Al-doped 4H-SiC (10^20.3 cm⁻³) grown at 2200 °C with an anion share of 1 was studied in HSE06 defect energies in mass action, where its log10 of the hole concentration in cm⁻³ equals 19.38, its log10 of the compensating charge concentration in cm⁻³ equals 17.55 and its chemical-potential supersaturation equals -0.000527 eV.
Within HSE (33% exact exchange) defect energies in mass action, SnS:Na ([Na] = 10^20.22 cm⁻³, growth temperature 700 °C, anion share 1) is found to have a log10 of the hole concentration in cm⁻³ of 20.23, a log10 of the compensating charge concentration in cm⁻³ of 17.43, a log₁₀ solid solubility (cm⁻³) of 20.22 and a chemical-potential supersaturation of -0.000683 eV.
Ga-doped Ge (10^20.11 cm⁻³) grown at 900 °C was studied in r²SCAN, where its log10 of the hole concentration in cm⁻³ equals 20.11, its log₁₀ solid solubility (cm⁻³) equals 20.94 and its chemical-potential supersaturation equals -0.662 eV.
Within HSE06 defect energies with mass action, WSe2:Nb ([Nb] = 10^20.6 cm⁻³, growth temperature 1000 °C, anion share 0.75) is found to have a log10 of the hole concentration in cm⁻³ of 20.60 and a chemical-potential supersaturation of -0.230 eV.
ZnTe:P ([P] = 10^18.25 cm⁻³, growth temperature 550 °C, anion share 0.6) was studied in HSE (33% exact exchange) defect energies in mass action, where its log10 of the hole concentration in cm⁻³ equals 18.10.